DFT results

Ag4Al5 in P-1 by HSE06 -> calculated energy gap 0.00 eV